First-principles data

Q: What does r2SCAN give for Au diffusion in Cu (bulk) (remark: this method missed its lab check)?
A: The Au_Cu–V_Cu pair migration barrier is 0.81 eV.